GGA-PBE gives ordered Sc0.25In0.25Al0.5N (P3m1) (biaxially strained by -0.75% in the (11-20) plane) an ε_s of 11.1.